Computed values

RhCl(CO)2* scission to Rh(CO)2* + Cl* on Si-terminated RhSi (011) (MnP structure type, axis convention b < a < c) precovered by 7.6 I nm⁻², cell cross-section 1.58 nm^2
functional: rev-vdW-DF2
remark: the saddle is mainly another motion than the bond's breaking
length of the breaking Rh-Cl bond in the transition state: 2.58 Å
magnitude of the imaginary frequency at the transition state in the rigid-slab approximation: 31 cm^-1
net Bader charge of the adsorbate at the transition state: -0.43 e
ZPE(TS) − ZPE(reactant state): -0.01 eV